- hexagonal Ba3Nb6Si4O26 [P-62m]: a learned potential, on slabs that it relaxed and DFT didn't average surface energy of the equilibrium crystal shape from slabs relaxed with a machine-learned potential rather than DFT 1.42 J/m², relative area of the predominant {hkl} family on the equilibrium crystal shape (ECS), from MLIP-optimized slabs without DFT reoptimization 71 %, equilibrium crystal shape (ECS) flatness (slabs relaxed by ML potential, not DFT) 1.16, elongation of the equilibrium crystal shape from slabs relaxed with a machine-learned potential rather than DFT 1, equilibrium morphology sphericity (slabs optimised by ML potential, not by DFT) 0.93
- CuF3 [Fd-3m]: a learned potential, on slabs that it relaxed and DFT didn't average surface energy of the equilibrium crystal shape from slabs relaxed with a machine-learned potential rather than DFT 0.60 J/m², relative area of the predominant {hkl} family on the equilibrium crystal shape (ECS), from MLIP-optimized slabs without DFT reoptimization 37 %, equilibrium crystal shape (ECS) flatness (slabs relaxed by ML potential, not DFT) 1, elongation of the equilibrium crystal shape from slabs relaxed with a machine-learned potential rather than DFT 1, equilibrium morphology sphericity (slabs optimised by ML potential, not by DFT) 0.97
- trigonal Tl2Mg3Te4 [P-3m1]: a learned potential, on slabs that it relaxed and DFT didn't average surface energy of the equilibrium crystal shape from slabs relaxed with a machine-learned potential rather than DFT 0.30 J/m², relative area of the predominant {hkl} family on the equilibrium crystal shape (ECS), from MLIP-optimized slabs without DFT reoptimization 51 %, equilibrium crystal shape (ECS) flatness (slabs relaxed by ML potential, not DFT) 2.24, elongation of the equilibrium crystal shape from slabs relaxed with a machine-learned potential rather than DFT 1, equilibrium morphology sphericity (slabs optimised by ML potential, not by DFT) 0.80
- monoclinic LaBi7S12 [P2_1/m], face: (2 0 -1): a learned potential, on slabs that it relaxed and DFT didn't average surface energy of the equilibrium crystal shape from slabs relaxed with a machine-learned potential rather than DFT 0.45 J/m², relative area of the predominant {hkl} family on the equilibrium crystal shape (ECS), from MLIP-optimized slabs without DFT reoptimization 35 %, equilibrium crystal shape (ECS) flatness (slabs relaxed by ML potential, not DFT) 1.46, elongation of the equilibrium crystal shape from slabs relaxed with a machine-learned potential rather than DFT 1.16, equilibrium morphology sphericity (slabs optimised by ML potential, not by DFT) 0.89, A_{20−1}/A_total in the Wulff construction (slabs relaxed by MLIP, not by DFT) 9 %
- hexagonal KNiV3O9 [P-6c2]: a learned potential, on slabs that it relaxed and DFT didn't average surface energy of the equilibrium crystal shape from slabs relaxed with a machine-learned potential rather than DFT 0.51 J/m², relative area of the predominant {hkl} family on the equilibrium crystal shape (ECS), from MLIP-optimized slabs without DFT reoptimization 74 %, equilibrium crystal shape (ECS) flatness (slabs relaxed by ML potential, not DFT) 1.4, elongation of the equilibrium crystal shape from slabs relaxed with a machine-learned potential rather than DFT 1, equilibrium morphology sphericity (slabs optimised by ML potential, not by DFT) 0.92
- CuAl4P7 [I41/a]: a learned potential, on slabs that it relaxed and DFT didn't average surface energy of the equilibrium crystal shape from slabs relaxed with a machine-learned potential rather than DFT 0.94 J/m², relative area of the predominant {hkl} family on the equilibrium crystal shape (ECS), from MLIP-optimized slabs without DFT reoptimization 53 %, equilibrium crystal shape (ECS) flatness (slabs relaxed by ML potential, not DFT) 1.15, elongation of the equilibrium crystal shape from slabs relaxed with a machine-learned potential rather than DFT 1, equilibrium morphology sphericity (slabs optimised by ML potential, not by DFT) 0.94
- cubic Bi3Ga5O12 [Ia-3d]: a learned potential, on slabs that it relaxed and DFT didn't average surface energy of the equilibrium crystal shape from slabs relaxed with a machine-learned potential rather than DFT 1.24 J/m², relative area of the predominant {hkl} family on the equilibrium crystal shape (ECS), from MLIP-optimized slabs without DFT reoptimization 37 %, equilibrium crystal shape (ECS) flatness (slabs relaxed by ML potential, not DFT) 1, elongation of the equilibrium crystal shape from slabs relaxed with a machine-learned potential rather than DFT 1, equilibrium morphology sphericity (slabs optimised by ML potential, not by DFT) 0.97
- Rb2Si10O21 [P-1]: a learned potential, on slabs that it relaxed and DFT didn't average surface energy of the equilibrium crystal shape from slabs relaxed with a machine-learned potential rather than DFT 0.21 J/m², relative area of the predominant {hkl} family on the equilibrium crystal shape (ECS), from MLIP-optimized slabs without DFT reoptimization 72 %, equilibrium crystal shape (ECS) flatness (slabs relaxed by ML potential, not DFT) 4.37, elongation of the equilibrium crystal shape from slabs relaxed with a machine-learned potential rather than DFT 5.51, equilibrium morphology sphericity (slabs optimised by ML potential, not by DFT) 0.41
- tetragonal KGaSiTe4 [P4/nbm]: a learned potential, on slabs that it relaxed and DFT didn't average surface energy of the equilibrium crystal shape from slabs relaxed with a machine-learned potential rather than DFT 0.27 J/m², relative area of the predominant {hkl} family on the equilibrium crystal shape (ECS), from MLIP-optimized slabs without DFT reoptimization 43 %, equilibrium crystal shape (ECS) flatness (slabs relaxed by ML potential, not DFT) 1, elongation of the equilibrium crystal shape from slabs relaxed with a machine-learned potential rather than DFT 2.33, equilibrium morphology sphericity (slabs optimised by ML potential, not by DFT) 0.85
- triclinic KTl3MnV2TeO12 [P1]: a learned potential, on slabs that it relaxed and DFT didn't average surface energy of the equilibrium crystal shape from slabs relaxed with a machine-learned potential rather than DFT 0.40 J/m², relative area of the predominant {hkl} family on the equilibrium crystal shape (ECS), from MLIP-optimized slabs without DFT reoptimization 42 %, equilibrium crystal shape (ECS) flatness (slabs relaxed by ML potential, not DFT) 2.03, elongation of the equilibrium crystal shape from slabs relaxed with a machine-learned potential rather than DFT 1.26, equilibrium morphology sphericity (slabs optimised by ML potential, not by DFT) 0.79
- Bi25BO40 [P23]: a learned potential, on slabs that it relaxed and DFT didn't average surface energy of the equilibrium crystal shape from slabs relaxed with a machine-learned potential rather than DFT 0.63 J/m², relative area of the predominant {hkl} family on the equilibrium crystal shape (ECS), from MLIP-optimized slabs without DFT reoptimization 53 %, equilibrium crystal shape (ECS) flatness (slabs relaxed by ML potential, not DFT) 1, elongation of the equilibrium crystal shape from slabs relaxed with a machine-learned potential rather than DFT 1, equilibrium morphology sphericity (slabs optimised by ML potential, not by DFT) 0.95
- rhombohedral Y3O [R-3c]: a learned potential, on slabs that it relaxed and DFT didn't average surface energy of the equilibrium crystal shape from slabs relaxed with a machine-learned potential rather than DFT 1.12 J/m², relative area of the predominant {hkl} family on the equilibrium crystal shape (ECS), from MLIP-optimized slabs without DFT reoptimization 46 %, equilibrium crystal shape (ECS) flatness (slabs relaxed by ML potential, not DFT) 1, elongation of the equilibrium crystal shape from slabs relaxed with a machine-learned potential rather than DFT 1.12, equilibrium morphology sphericity (slabs optimised by ML potential, not by DFT) 0.96
- tetragonal K2Zn5Te6 [P-4m2]: a learned potential, on slabs that it relaxed and DFT didn't average surface energy of the equilibrium crystal shape from slabs relaxed with a machine-learned potential rather than DFT 0.32 J/m², relative area of the predominant {hkl} family on the equilibrium crystal shape (ECS), from MLIP-optimized slabs without DFT reoptimization 49 %, equilibrium crystal shape (ECS) flatness (slabs relaxed by ML potential, not DFT) 2.02, elongation of the equilibrium crystal shape from slabs relaxed with a machine-learned potential rather than DFT 1, equilibrium morphology sphericity (slabs optimised by ML potential, not by DFT) 0.81
- Gd2Hf2O7 [Fd-3m]: a learned potential, on slabs that it relaxed and DFT didn't average surface energy of the equilibrium crystal shape from slabs relaxed with a machine-learned potential rather than DFT 1.50 J/m², relative area of the predominant {hkl} family on the equilibrium crystal shape (ECS), from MLIP-optimized slabs without DFT reoptimization 99 %, equilibrium crystal shape (ECS) flatness (slabs relaxed by ML potential, not DFT) 1, elongation of the equilibrium crystal shape from slabs relaxed with a machine-learned potential rather than DFT 1, equilibrium morphology sphericity (slabs optimised by ML potential, not by DFT) 0.93
- orthorhombic BaMgTaN3 [Cmcm]: a learned potential, on slabs that it relaxed and DFT didn't average surface energy of the equilibrium crystal shape from slabs relaxed with a machine-learned potential rather than DFT 0.92 J/m², relative area of the predominant {hkl} family on the equilibrium crystal shape (ECS), from MLIP-optimized slabs without DFT reoptimization 55 %, equilibrium crystal shape (ECS) flatness (slabs relaxed by ML potential, not DFT) 2.11, elongation of the equilibrium crystal shape from slabs relaxed with a machine-learned potential rather than DFT 1.21, equilibrium morphology sphericity (slabs optimised by ML potential, not by DFT) 0.77
- hexagonal K2Mo6Se3S3 [P-6]: a learned potential, on slabs that it relaxed and DFT didn't average surface energy of the equilibrium crystal shape from slabs relaxed with a machine-learned potential rather than DFT 0.39 J/m², relative area of the predominant {hkl} family on the equilibrium crystal shape (ECS), from MLIP-optimized slabs without DFT reoptimization 84 %, equilibrium crystal shape (ECS) flatness (slabs relaxed by ML potential, not DFT) 1, elongation of the equilibrium crystal shape from slabs relaxed with a machine-learned potential rather than DFT 4.26, equilibrium morphology sphericity (slabs optimised by ML potential, not by DFT) 0.74